We ran HSE06 with spin-orbit coupling on HfIBr2 [Amm2] and found that its CBM Rashba splitting coefficient calculated with HSE06 is 0.12 eV Å, its uniaxial spin fraction at the CB edge (HSE06) is 59 %, its HSE06 overall share of conduction-band-edge spins along a single axis is 59 %, its valley splitting energy at the top of the valence band with the HSE06 hybrid functional is 0.000 meV and its HSE06 lowest direct band gap minus fundamental band gap, both including spin–orbit coupling is 0.07 eV.